Ba$_3$Al$_2$Ge$_2$ (Immm), (013) face, top layer Ba, then Al by r²SCAN => direction-averaged surface stress (tensile positive) 0.6 N/m
LaCO (C2/m), O vacancy, in the growth that favours it most by r2SCAN with HSE06 band edges (remark: further charges may be stable) => ΔH$_f$ (E$_F$ = E$_{VBM}$ + E$_g$/2) -1.47 eV
Ca(OH)Cl (calcium hydroxychloride) (P6$_3$mc), V$_{\mathrm{O}}$ defect by DD-RSH-CAM (remark: further charges may be stable) => (2+/0) transition level above the valence band 3.93 eV, (2+/0) transition level below the conduction band 5.00 eV, (0/-) acceptor level above the valence band 8.60 eV, (0/-) acceptor level below the conduction band 0.34 eV
CuMg3O4 (Pm-3m), (100) surface, ending in CuMgO2 over Mg2O2 by r²SCAN => work function Φ 4.3 eV
ScZrN$_2$ (P4/mmm), (001) face, top layer ScN, then ZrN by r²SCAN => work function Φ 2.2 eV
WO$_3$ (tungsten(VI) oxide) (P2$_1$/c), (102) face, top layer O, then O and W by r²SCAN => direction-averaged surface stress (tensile positive) -0.8 N/m
YFe$_6$Ga$_6$ (Immm), (101) face, top layer a half layer of Ga, then YFe$_2$Ga$_2$ by r²SCAN => work function Φ 4.0 eV
La$_3$Co$_2$Zn$_2$ (C2/m), (100) face, top layer a half layer of La, then a half layer of Co and Co and, on the other side, top layer a half layer of Co, then a half layer of La and Zn by r²SCAN => γ$_{avg}$ 1.13 J/m2, average of the principal surface stresses (mean of both faces, tension positive) 1.0 N/m
Mg$_2$CoRh$_5$B$_2$ (P4/mbm), single zirconium impurity atom by r²SCAN (remark: it replaces Mg) => ΔH$_{sol}$ at saturation 0.21 eV, solute relaxation volume 4.1 Å³ per solute atom
Y$_{5.333}$Sc$_{0.667}$WO$_{12}$ (R-3), substitutionally disordered alloy by r²SCAN => ΔE$_f$ -3.6 eV per atom
zinc-blende gallium antimonide, Si diffusing interstitially, q = 0 by r²SCAN => ΔE$_m$ for three-dimensional migration 0.40 eV
Li$_3$AuS$_2$ (Ibam), (010) face, top layer Li, then S, from the bulk band edges by HSE => ionization energy 4.5 eV
BaMg$_5$Bi$_4$ (P-3m1), (10-12) face, top layer Mg, then Mg and Bi, from the bulk band edges by r2SCAN+rVV10 => electron affinity χ 3.2 eV
SrSi$_6$N$_8$ (Imm2), S$_{\mathrm{N}}$ defect, 4c site (0.21, 0, 0.56), most favorable growth conditions for this defect by r2SCAN with HSE06 band edges (remark: further charges may be stable) => ΔH$_f$ (E$_F$ = E$_{VBM}$ + E$_g$/2) 2.31 eV
Zn2As2O7 (C2/c), F on O's site, site 8f at 0.05 0.35 0.44 by r2SCAN with HSE06 band edges => (+/-) transition level above the valence band 2.62 eV, (+/-) transition level below the conduction band 1.58 eV
Ag6SiO4(SeO4) (I41/amd), O vacancy, site 16h at 0 0.06 0.43, in equilibrium with the phases into which the crystal would decompose by r2SCAN with HSE06 band edges (remark: further charges may be stable) => ΔH$_f$ (E$_F$ = E$_{VBM}$ + E$_g$/2) 0.19 eV
CuAsO$_4$ (C2/m), Cu$_{\mathrm{i}}$ defect by r2SCAN+rVV10 with HSE06 band edges (remark: further charges may be stable) => unpaired-spin count for q = +3 0.00, unpaired-spin count for q = +2 1, unpaired-spin count for q = +1 0.00
Cu$_2$MgSiTeSe$_3$ (Cm), P$_{\mathrm{Si}}$ defect by r2SCAN with HSE06 band edges => emission FWHM at 300 K for hole capture in charge state 0 0.23 eV
HfZrO4 (Pc), W on Hf's site next to a vacancy of Zr, an ordered alloy by HSE (remark: a level of W_Hf–v_Zr may be missing) => net magnetic moment of the defect with charge 0 0 μB, net magnetic moment of the defect with charge -2 0 μB, net magnetic moment of the defect with charge -3 1 μB, net magnetic moment of the defect with charge -4 2 μB
half-Heusler NbRuSb, Se$_{\mathrm{Sb}}$ defect, at the chemical potential limit most favorable to the defect by r2SCAN with HSE06 band edges (remark: further charges may be stable) => charge-state +1 formation energy (E$_F$ at the VB maximum) 0.23 eV, charge-state 0 formation energy (E$_F$ at the VB maximum) 1.25 eV
AgCd2AlS4 (I-42m), (001) surface, ending in half a plane of Cd over 2 S, from the bulk band edges by HSE => electron affinity χ 3.7 eV
Na$_4$PuO$_4$(OH)$_3$·2H$_2$O (P-1), neutral V$_{\mathrm{Pu}}$ defect, Pu-rich conditions by r²SCAN => ΔE$_f$ 13.8 eV
4H-BaSrMn$_2$O$_6$, (10-10) face, top layer a half layer of Ba$_2$O$_2$, then 2 O by r2SCAN+U => offset of occupied surface levels above the VB edge 0.15 eV, offset of the empty surface band minimum below the bulk CBM 0.27 eV, direction-averaged surface stress (tensile positive) 0.6 N/m
orthorhombic CdSnSCl2 (Cmcm) by r2SCAN+rVV10 => layer exfoliation energy 24.8 meV/Å^2, E$_{exfoliation}$ 94 meV per atom, exfoliation energy of the unrelaxed monolayer 30.5 meV/Å^2, ionization potential of the 2D sheet 6.42 eV
LiGaO2 (Pna21), (010) surface, ending in LiGaO2 over LiGaO2, from the bulk band edges by HSE => electron affinity χ 2.9 eV
antiperovskite Mn3SnN (Pm-3m), dilute Si solute by r²SCAN (remark: it replaces Sn; with a chemical potential of -0.14 eV for the replaced atom) => solution enthalpy referenced to the pure solute element -0.10 eV
C$_{24}$H$_{20}$BNa (NaBPh4) (I-42m), (100) face, top layer 2 H, then 2 H, 2 C, 2 H, 2 C, 2 C and 2 C, from the bulk band edges by r2SCAN+rVV10 => ionization energy 5.5 eV
o-hafnia (Pca2$_1$), Ni$_{\mathrm{i}}$ defect, at the chemical potential limit most favorable to the defect by r2SCAN with HSE06 band edges (remark: further charges may be stable) => charge-state -2 formation energy (E$_F$ at the VB maximum) 13.79 eV
CuScW$_2$O$_8$ (P-1), (010) face, top layer a half layer of Cu, then O, from the bulk band edges by r²SCAN => ionization energy 5.7 eV
Bi$_4$MgO$_8$ (P-1), (001) face, top layer a half layer of Bi, then Bi and O, from the bulk band edges by r²SCAN => ionization energy 4.6 eV
Mn$_7$Pd$_9$ (I4/mmm), (101) face, top layer MnPd$_3$, then 2 Mn by r²SCAN => work function Φ 4.2 eV
rock-salt magnesium sulfide, O$_{\mathrm{S}}$ defect by DD-RSH-CAM (remark: further charges may be stable) => (2+/0) transition level above the valence band 0.64 eV, (2+/0) transition level below the conduction band 3.82 eV, (0/2-) transition level above the valence band 4.40 eV, (0/2-) transition level below the conduction band 0.05 eV